Simulation summary

BaIn$_2$O$_2$ (space group I4$_1$/amd); r2SCAN meta-GGA; average volume per atom: 24 A^3/atom